Simulation summary

r2SCAN+rVV10 gives K₂TaCl₆ (potassium hexachlorotantalate(IV)) in I4/mmm a spin polarisation of a current along its best direction of 0.0 %, a largest altermagnetic splitting of 0.00 eV and a mean altermagnetic splitting of 0.000 eV.

r2SCAN+rVV10 predicts that TlCuCrF₆ (thallium copper chromium fluoride) in C2/c has a spin polarisation of a current along its best direction of 0.0 %, a largest altermagnetic splitting of 0.00 eV and a mean altermagnetic splitting of 0.000 eV.

r2SCAN+rVV10 predicts that ClMnS₂Sb in Pnma has a spin polarisation of a current along its best direction of 0.0 %, a largest altermagnetic splitting of 0.00 eV and a mean altermagnetic splitting of 0.000 eV.

r2SCAN+U predicts that CsMn2F6 in Imma has a spin polarisation of a current along its best direction of 0.0 %, a largest altermagnetic splitting of 0.00 eV, a mean altermagnetic splitting of 0.000 eV and a lead of the best altermagnetic order over the best other of -32.6 meV per magnetic atom.

r²SCAN predicts that LiMn₂F₅ (lithium manganese fluoride) in I4̄2m has a spin polarisation of a current along its best direction of 0.0 %, a largest altermagnetic splitting of 0.00 eV, a mean altermagnetic splitting of 0.000 eV and a lead of the best altermagnetic order over the best other of -0.5 meV per magnetic atom.

r2SCAN+U+rVV10 gives FeCr₂Cl₆ (iron chromium chloride) in Pnnm a spin polarisation of a current along its best direction of 0.0 %, a largest altermagnetic splitting of 0.00 eV, a mean altermagnetic splitting of 0.000 eV and a lead of the best altermagnetic order over the best other of -8.0 meV per magnetic atom.

r2SCAN+U predicts that MnSeO3 in Cc has a spin polarisation of a current along its best direction of 0.0 %, a largest altermagnetic splitting of 0.00 eV, a mean altermagnetic splitting of 0.000 eV and a lead of the best altermagnetic order over the best other of -1.3 meV per magnetic atom.

r²SCAN predicts that RbCu₂F₆ (rubidium copper fluoride) in I4₁/amd has a spin polarisation of a current along its best direction of 97 %, a largest altermagnetic splitting of 0.55 eV, a mean altermagnetic splitting of 0.178 eV and a lead of the best altermagnetic order over the best other of 9.2 meV per magnetic atom.

r²SCAN gives Cl₂CuFRb in I4/mcm a spin polarisation of a current along its best direction of 0.0 %, a largest altermagnetic splitting of 0.00 eV, a mean altermagnetic splitting of 0.000 eV and a lead of the best altermagnetic order over the best other of -9.0 meV per magnetic atom.

r2SCAN+U gives Fe₂GaO₄ (iron gallium oxide) in Imma a spin polarisation of a current along its best direction of 0.0 %, a largest altermagnetic splitting of 0.00 eV, a mean altermagnetic splitting of 0.000 eV and a lead of the best altermagnetic order over the best other of -10.4 meV per magnetic atom.

r2SCAN+rVV10 gives CsMn₄As₃ (cesium manganese arsenide) in P4/mmm a spin polarisation of a current along its best direction of 0.0 %, a largest altermagnetic splitting of 0.00 eV, a mean altermagnetic splitting of 0.000 eV and a lead of the best altermagnetic order over the best other of -6.6 meV per magnetic atom.

r2SCAN+U gives K₄ScCr₂F₁₂ (potassium scandium chromium fluoride) in Cm a spin polarisation of a current along its best direction of 0.0 %, a largest altermagnetic splitting of 0.00 eV and a mean altermagnetic splitting of 0.000 eV.